DFT results

Calculations on monoclinic Eu₂O₃ with r2SCAN meta-GGA yield a mean on-site interatomic force constant (IFC) for Eu of 206 N/m and a mean on-site interatomic force constant (IFC) for O of 120 N/m.
Calculations on K₂AgP (No. 63) with r2SCAN+rVV10 yield a mean on-site interatomic force constant (IFC) for K of 30 N/m, a mean on-site interatomic force constant (IFC) for Ag of 86 N/m and a mean on-site interatomic force constant (IFC) for P of 94 N/m.
Calculations on Sr₂MnN₃ (No. 64) with r2SCAN meta-GGA yield a mean on-site interatomic force constant (IFC) for Sr of 106 N/m, a mean on-site interatomic force constant (IFC) for Mn of 516 N/m and a mean on-site interatomic force constant (IFC) for N of 201 N/m.
With r2SCAN meta-GGA, we obtain for Zr₃AlN (No. 63) a mean on-site interatomic force constant (IFC) for Zr of 187 N/m, a mean on-site interatomic force constant (IFC) for Al of 122 N/m and a mean on-site interatomic force constant (IFC) for N of 181 N/m.